Calculated properties

PET-OMat-S (machine-learned potential) gives neutral vanadium on the iridium site (next to 11 Ir and 1 V) in Ir₈V in I4/mmm (V-rich limit, 27-atom supercell) a formation energy of -1.4 eV.
PBEsol gives neutral silicon on the germanium site (site 4 of 4) in GeSiC in P1 (48-atom simulation cell, with respect to the elemental phases) a formation energy of -0.5 eV.
r²SCAN+D3(BJ) predicts that a neutral strontium vacancy defect (8-fold site) in HfSr₄O₆ in R3̄c (44-atom simulation cell, with respect to the elemental phases) has a formation energy of 9.1 eV.
r²SCAN+D3(BJ)-ATM predicts that a neutral carbon interstitial defect in AuPtMg₂Ba in I4mm (25-atom simulation cell, with respect to the elemental phases) has a formation energy of 1.7 eV.
r²SCAN+SOC gives a neutral chlorine vacancy defect in a sheet of LuHCl (24-atom simulation cell, with respect to the elemental phases) a formation energy of 4.4 eV.
r²SCAN+D3(BJ) gives neutral sulfur on the tin site (site 2 of 2) in SnTiS₄ in P3m1 (36-atom simulation cell, with respect to the elemental phases) a formation energy of 3.0 eV.
HSE06 gives a neutral boron interstitial defect in Cu₄Pd in C2/m (Pd-rich limit, 30-atom supercell) (remark: doubtful: it includes the strain energy of another functional's geometry) a formation energy of 1.7 eV.
r2SCAN predicts that a neutral palladium vacancy defect in CuPdSc in Cmcm (36-atom simulation cell, with respect to the elemental phases) has a formation energy of 2.3 eV.
AM05 gives a neutral mercury vacancy defect in HgCdBeS₃ in P3m1 (24-atom simulation cell, with respect to the elemental phases) (remark: doubtful: it includes the strain energy of another functional's geometry) a formation energy of 2.2 eV.
r²SCAN+SOC gives a neutral hydrogen interstitial defect in MoTiW₂S₈ in Pmm2 (24-atom simulation cell, with respect to the elemental phases) (remark: doubtful: it includes the strain energy of another functional's geometry) a formation energy of 0.0 eV.
r2SCAN predicts that a neutral H interstitial in SrPdF6 in R-3 (32-atom cell, from the pure elements) has a formation energy of -1.0 eV.
r2SCAN gives neutral iron on the manganese site in Al₂MnFe in P4/mmm (32-atom simulation cell, with respect to the elemental phases) (remark: doubtful: the cells may be in different spin or electronic states, so their differences needn't come from the stated change) a formation energy of -1.4 eV.
MACE-MPA-0 (machine-learned potential) gives a neutral S vacancy (site 1 of 2) in Pb3SnS2Se2 in Pmm2 (32-atom cell, from the pure elements) a formation energy of 2.0 eV.
HSE06 gives neutral silicon on the germanium site in ordered Si₀.₅Ge₀.₅ in Pmmn (Ge-rich limit, 32-atom supercell) (remark: doubtful: it includes the strain energy of another functional's geometry) a formation energy of -0.1 eV.
r2SCAN predicts that a neutral germanium vacancy defect in Mo₅Ge₃C in P6₃/mcm (36-atom simulation cell, with respect to the elemental phases) has a formation energy of 2.4 eV.
optPBE-vdW predicts that neutral nickel on the cobalt site in NiCoFe₅Mn in Immm (32-atom simulation cell, with respect to the elemental phases) (remark: doubtful: it includes the strain energy of another functional's geometry) has a formation energy of 0.3 eV.
HSE06 predicts that neutral niobium on the gallium site in BiGaCo₂Nb₂ in I4̄2d (24-atom simulation cell, with respect to the elemental phases) (remark: doubtful: it includes the strain energy of another functional's geometry) has a formation energy of 2.9 eV.
LDA gives a neutral cesium vacancy defect (site 2 of 2) in ordered Cs₀.₇₅K₀.₂₅Cl in Cmmm (32-atom simulation cell, with respect to the elemental phases) a formation energy of 5.9 eV.
PET-OMat-S (machine-learned potential) gives neutral titanium on the cobalt site (next to 8 Co and 4 Ti) in Co₆MoTi in P4/mmm (32-atom simulation cell, with respect to the elemental phases) a formation energy of 0.2 eV.
LDA gives a neutral zinc vacancy defect in CdZn₂Te₃ in Cmc2₁ (36-atom simulation cell, with respect to the elemental phases) (remark: doubtful: it includes the strain energy of another functional's geometry) a formation energy of 2.4 eV.
optB88-vdW predicts that neutral aluminum on the indium site (site 1 of 2) in AlIn₂Sc₄N₇ in Imm2 (28-atom simulation cell, with respect to the elemental phases) (remark: doubtful: it includes the strain energy of another functional's geometry) has a formation energy of -3.3 eV.
PET-OMat-S+D3(BJ) (machine-learned potential) gives a neutral chlorine vacancy defect in SbTeCl in P3m1 (27-atom simulation cell, with respect to the elemental phases) a formation energy of 2.3 eV.
PBEsol gives a neutral Ge vacancy in HfGeO4 in Cmmm (24-atom cell, from the pure elements) a formation energy of 11.0 eV.
HSE06 gives a neutral indium interstitial in InNi₂CoSb in P6̄m2 (30-atom simulation cell, with respect to the elemental phases) (remark: doubtful: it includes the strain energy of another functional's geometry) a formation energy of -0.2 eV.
r2SCAN gives a neutral tellurium vacancy defect (site 6 of 8) in ZnHg₄Cd₃Te₈ in Pm (32-atom simulation cell, with respect to the elemental phases) a formation energy of 1.9 eV.
HSE06+D3(BJ) gives neutral sulfur on the tellurium site (site 4 of 4) in Hf₄SSe₃Te₄ in Pm (24-atom simulation cell, with respect to the elemental phases) (remark: doubtful: it includes the strain energy of another functional's geometry) a formation energy of -1.1 eV.
PBEsol gives a neutral C interstitial in YPt2Ge2 in P4/nmm (30-atom cell, from the pure elements) a formation energy of 2.5 eV.
PET-OMat-S (machine-learned potential) gives neutral niobium on the rhodium site in RhFeNb₆ in Pm3̄ (32-atom simulation cell, with respect to the elemental phases) a formation energy of 1.9 eV.
LDA gives a neutral Al interstitial in Y4Al4O11 in Pm (38-atom cell, from the pure elements) (remark: doubtful: it includes the strain energy of another functional's geometry) a formation energy of 6.7 eV.
r²SCAN+rVV10 predicts that a neutral antimony vacancy defect (site 2 of 3) in Ga₆PAs₂Sb₃ in Cm (36-atom simulation cell, with respect to the elemental phases) (remark: doubtful: it includes the strain energy of another functional's geometry) has a formation energy of 2.9 eV.
PET-MAD-S 1.6 (machine-learned potential) gives a neutral gold vacancy defect (site 5 of 5) in GaAg₃Au₁₂ in P4/mmm (32-atom simulation cell, with respect to the elemental phases) a formation energy of 0.3 eV.
PET-MAD-S 1.6 (machine-learned potential) predicts that a neutral silicon vacancy defect in ordered Ge₀.₇₅Si₀.₂₅ in I4̄2d (Ge-rich limit, 64-atom supercell) has a formation energy of 2.6 eV.